1. MgHf5Ir6 (Immm), (001) surface, 6.5 Å film: HSEsol calculated band gap 0.0 eV